First-principles data

DFT (r2SCAN) predicts that the (100) surface of Si4CGe3 (space group I-42m) (13.1 Å film) has a surface energy of 1.53 J m-2.
hybrid DFT (HSE06) gives a (100) film of YAl3O6 (about 10 Å thick (on the ordered crystal's own axes)) an EA of 1.97 eV.
MACE-MPA-0 (machine-learned potential) gives S substituting for O (site 2 of 3) in TeO2 (space group Ima2) (1 in 32) a substitutional energy of 2.88 eV.
r2SCAN+SOC gives a neutral Ir vacancy (site 2 of 2) in Ir2Ni (space group Pnma) (24-atom cell, Ir-rich) (remark: doubtful: it includes the strain energy of another functional's geometry) an E_f of 1.48 eV.
DFT (r2SCAN) predicts that a (100)-oriented surface of ScCoC2 (space group #129) (5.0 Å film) has a surface energy of 2.48 J m-2.
TM predicts that BaIr2In9 (space group #191) has an electronic density of states near the Fermi level (within about 0.4 eV) of 0.247 states/eV per atom.
hybrid DFT (HSE06) predicts that ordered Sc0.25In0.5Ga0.25N (space group #160) has a calculated widest band gap in the vicinity of the Fermi level of 2.344 eV and a calculated HOMO-LUMO energy gap ΔE_HL of 2.344 eV.
r2SCAN+rVV10 gives a neutral Y-on-Mo antisite in Y3MoC3 (space group Cmcm) (28-atom cell, from the pure elements) an E_f of 2.38 eV.
DFT (r2SCAN) gives a (001)-oriented surface of cubic BaSi2 (11.7 Å film) a calculated energy band gap of 0.00 eV. Experimentally, bulk BaSi2 (phase not stated) has a band gap of 1.3 eV (indirect, approximate).
HSE12s predicts that a (11-20)-oriented surface of Rb2MgFeH6 (space group #164) (11.9 Å film) has an EA of 1.58 eV.
r2SCAN+rVV10 gives a substitutional Se impurity at the Br site (next to 5 Cs and 1 Rb) in ordered Cs0.75Rb0.25Br (space group #65) (1 in 16) a cell spin magnetic moment of 1 μ_B and a maximum site-projected spin moment of 0.857 μ_B.
DFT (r2SCAN) gives neutral antisite Rh on the Cu sublattice (next to 8 Cu, 2 Pd and 2 Rh) in RhPdCu6 (space group #123) (32-atom cell) an electronic density of states near the Fermi level (within about 0.4 eV) of 0.686 states/eV per atom.
HSE12 gives Ca2AlO4 (space group I4/mmm) an electronic density of states near the Fermi level (within about 0.4 eV) of 0.398 states/eV per atom.
MS-PBEl predicts that a substitutional Se impurity at the Te site in Sc2AsTe (space group #166) (1 in 7) (remark: doubtful: it includes the strain energy of another functional's geometry) has a substitutional energy of -0.71 eV.
PBEsol0 predicts that LiAgHgBr4 (space group #82) has a mean atomic volume of 29.6 Å³ per atom.
DFT (PBEsol) predicts that the (100) surface of CsCuBr3 (space group I4/mmm) (7.3 Å film) has a surface energy of 0.13 J m-2.
DFT (r2SCAN) predicts that a neutral B-on-Si antisite in Co5B2Si (space group Fmmm) (32-atom cell) has an electronic density of states near the Fermi level (within about 0.4 eV) of 0.554 states/eV per atom, a spin polarization P close to the Fermi level of -32.23 %, a cell spin magnetic moment of 22.13 μ_B and a maximum site-projected spin moment of 1.260 μ_B.
DFT (r2SCAN) predicts that Hf3Co3Ga (space group #63) has an electronic density of states near the Fermi level (within about 0.4 eV) of 0.739 states/eV per atom.
DFT (r2SCAN) predicts that MgRh4NiIn2 (space group #123) has an electronic density of states near the Fermi level (within about 0.4 eV) of 0.486 states/eV per atom, a spin polarization P close to the Fermi level of -47.45 % and a maximum site-projected spin moment of 1.158 μ_B.
HISS gives a (001)-oriented surface of CuBiO3 (space group #14) (16.7 Å film) a calculated energy band gap of 2.31 eV.
BEEF-vdW gives a substitutional As impurity at the O site in cubic inverse perovskite Ca3GeO (1 in 7) a substitutional energy of 6.56 eV.
r2SCAN+SOC predicts that the (100) surface of La5P4As (space group Immm) (8.5 Å film) (remark: doubtful: it includes the strain energy of another functional's geometry) has a surface energy of 1.21 J m-2.
MACE-MPA-0 (machine-learned potential) predicts that a substitutional N impurity at the O site in LuAlB2O6 (space group #148) (1 in 24) has a substitutional energy of 4.77 eV.
HISS gives the (100) surface of MgLaZnIn2 (space group I-4m2) (6.7 Å film) an E_vac − E_F of 3.72 eV.
hybrid DFT (HSE06) gives Sr2PdO4 (space group #55) a calculated energy band gap of 2.27 eV.
DFT (LDA) predicts that a neutral Te vacancy defect (site 1 of 3) in Ti2MnTe6 (space group #164) (36-atom cell, from the pure elements) (remark: doubtful: it includes the strain energy of another functional's geometry) has an E_f of 1.45 eV.
DFT (PBEsol) predicts that a substitutional Ge impurity at the Ga site in Sc3GaCN (space group #164) (1 in 6) has a substitutional energy of -0.60 eV.
MACE-MPA-0 (machine-learned potential) gives a (100)-oriented surface of Rh6CoPt2 (space group #12) (21.6 Å film) a surface energy of 2.48 J m-2.
HSEsol predicts that the (110) surface of CoPt2Ni (space group Pmm2) (8.6 Å film) has a calculated energy band gap of 0.00 eV.
DSH+SOC predicts that Bi5SbTe9 (space group #156) (remark: doubtful: the k-points may have missed a band edge, or a crossing of bands) has a calculated widest band gap in the vicinity of the Fermi level of 0.318 eV and a calculated HOMO-LUMO energy gap ΔE_HL of 0.318 eV.
r2SCAN+SOC predicts that ZnPb3Se4 (space group #221) (remark: doubtful) has an electronic density of states near the Fermi level (within about 0.4 eV) of 0.195 states/eV per atom.
DFT (PBEsol) gives F substituting for N (site 1 of 2) in Ta2N (space group P-31m) (1 in 9) an electronic density of states near the Fermi level (within about 0.4 eV) of 0.476 states/eV per atom.